Simulation summary

RPBE//rev-vdW-DF2 run on reaction Rh(cod)* + O* → Rh(cyclo[CCH2CH2CHCHCH2CH2CH])* + OH* on Rh(211), cod: 1,5-cyclooctadiene (remark: this method puts whole depositions too far uphill) finished: reaction energy at infinite separation of the adsorbed species = -0.29 eV
r²SCAN-D4//ωB97X-D3(BJ) run on the gas-phase dissociative ionization e⁻ + InCl(NMe2) → InCl + NMe2⁺ + 2 e⁻ (remark: not checked against measurements; a ground state's spin is unsure; the ion is taken intact, though it has a lower isomer) finished: minimum energy thermochemically required for the reaction at 0 K = 9.14 eV